Formula; Space group; Functional; Remark; Enthalpy of mixing ΔH_mix from the F-43m end members ZrPtNi4 and ZrPtPd4 [meV atom⁻¹]
ZrPtNi2Pd2; Imm2; TM; doubtful: the cell and its end members may not have kept one structure; 15.45